First-principles data

| compound | symmetry | system | theory | remark | energy of formation [eV] |
|---|---|---|---|---|---|
| MgRuFeP2 (magnesium ruthenium iron phosphide) | I-4m2 | neutral vacant Ru site, 25-atom cell, from the pure elements | PET-OMat-S (machine-learned potential) | - | 1.22 |
| HfTi3Ge2Si6 | C2 | neutral Si vacancy (next to 4 Ge, 1 Hf, 5 Si and 4 Ti), 36-atom cell, from the pure elements | PBEsol | - | 2.70 |
| GaAlBN3 | Cc | neutral Al vacancy, 36-atom cell, from the pure elements | r2SCAN | - | 8.10 |
| Zn3Se2Te | P3m1 | neutral interstitial Cu atom, 24-atom cell, from the pure elements | TM | doubtful: it includes the strain energy of another functional's geometry | 2.20 |
| Ca-Ni-Cu-Ga compound Ca2Ni3CuGa4 | P-4m2 | neutral Ni-on-Ga antisite defect (site 3 of 3), 30-atom cell, from the pure elements | r2SCAN+rVV10 | - | 1.25 |
| Pb3SnS4 (lead tin sulfide) | Pm | neutral interstitial Sn, 32-atom cell, from the pure elements | HSE06 | doubtful: it includes the strain energy of another functional's geometry | 2.21 |
| Hf2TaSe6 (hafnium tantalum selenide) | - | neutral vacant Hf site in a sheet, 27-atom cell, from the pure elements | rMS-RPBEl | doubtful: it includes the strain energy of another functional's geometry | 5.17 |
| CaNb2Ir2 | I4/mmm | neutral Nb vacancy, 25-atom cell, from the pure elements | PET-MAD-S 1.6 (machine-learned potential) | - | 2.02 |